Simulation summary

AlAs (110) on Ag2O3 (110) by r2SCAN+rVV10 → interfacial work of separation 4.95 J/m2, minimum interfacial distance 1.69 Å, interface dipole (ID) -1.48 eV
Mo2B (001) on YScO3 (001), fit 2 by r2SCAN+rVV10 (remark: this method failed a lab check: work of separation) → interfacial work of separation 2.30 J/m2
P-62m TaN(10-10) on P63/mmc Ru(10-10) by r2SCAN+rVV10 → interfacial work of separation 4.59 J/m2, minimum interfacial distance 2.14 Å
Ba3As14 (010) on In2O3 (110) by r2SCAN+rVV10 → interfacial work of separation 0.801 J/m2, minimum interfacial distance 2.47 Å, interface dipole (ID) 0.626 eV
CaO (100) on BaF2 (110), fit 2 by r2SCAN+rVV10 → interfacial work of separation 0.487 J/m2, minimum interfacial distance 2.44 Å, interface dipole (ID) 0.794 eV
ZrS2 (0001) on ZnTiO3 (0001) by r2SCAN+rVV10 → interfacial work of separation 0.415 J/m2, minimum interfacial distance 2.63 Å, interface dipole (ID) -0.541 eV
ZnCr2O4 (100) on monoclinic Ga2O3 (100) by r2SCAN+rVV10 → interfacial work of separation 1.37 J/m2, minimum interfacial distance 1.91 Å, interface dipole (ID) -0.404 eV
P63/mmc Ta2AlC(0001) on Fd-3m LuRh2(111) by r2SCAN+rVV10 → interfacial work of separation 5.59 J/m2, minimum interfacial distance 2.64 Å, CPD -0.0485 eV